Computed values

- β-Ti3Au (space group Pm-3n): BEEF-vdW μ$_{spin}$(Ti) 0.00 μ_B
- titanium(III) oxychloride (space group Pmmn): PBE0 μ$_{spin}$(Ti) 0.68 μ_B
- α-TiPt: HSE06+D3 μ$_{spin}$(Ti) 0.41 μ_B
- half-Heusler TiCoSb (space group F-43m): HSEsol μ$_{spin}$(Ti) 0.00 μ_B, μ$_{spin}$(Co) 0.00 μ_B
- Na$_{2}$Ti$_{2}$As$_{2}$O (space group I4/mmm): BEEF-vdW μ$_{spin}$(Ti) 0.38 μ_B
- Na$_{2}$Ti$_{2}$Sb$_{2}$O (space group I4/mmm): optB88-vdW μ$_{spin}$(Ti) 0.13 μ_B
- gamma titanium aluminide: MS2 μ$_{spin}$(Ti) 0.37 μ_B
- B2 TiCo (space group Pm-3m): r2SCANh μ$_{spin}$(Ti) 0.45 μ_B, μ$_{spin}$(Co) 1.68 μ_B
- B2 nickel titanium: revPBE μ$_{spin}$(Ti) 0.00 μ_B, μ$_{spin}$(Ni) 0.00 μ_B
- Ti2Ga (space group P63/mmc): r2SCAN+D4 μ$_{spin}$(Ti) 1.03 μ_B
- rhombohedral titanium(III) fluoride: PBE0 μ$_{spin}$(Ti) 0.71 μ_B
- hexagonal pentatitanium trisilicide: rVV10 μ$_{spin}$(Ti) 0.00 μ_B